{"compound": "wurtzite AlN", "system": "Ge_Al–Ca_Al center, charge 0, atom: Ca with 4 N at 2.18 to 2.24 Å, part of the defect", "method": "HSE06 ΔSCF on r²SCAN geometries", "remark": "such values missed their lab check, which had only other elements", "core-level Ca 2p binding-energy shift (relative to Ca on Al's site at charge -1) [eV]": 0.58}